DFT results

At the r²SCAN+SOC level, a Vac<sub>Pt</sub><sup>0</sup> center (6-fold site) in Pt<sub>4</sub>SrB [P6/mmm] (36-atom supercell) shows a density of states within about 0.4 eV of the Fermi energy of 0.467 states/eV per atom.
According to GGA-PBEsol, the (0001) surface of Ca2Mg4Zn [R-3m] (14.8 Å film) has a density of states within about 0.2 eV of the Fermi energy of 0.727 states/eV per atom.
At the rVV10 level, Ca2In2S5 [P-3m1] shows a lowest optical phonon frequency at Γ (imaginary shown as negative) of 29.91 cm⁻¹.
According to r²SCAN, ZnNi<sub>4</sub>U [F-43m] has a density of states within about 0.4 eV of the Fermi energy of 1.253 states/eV per atom.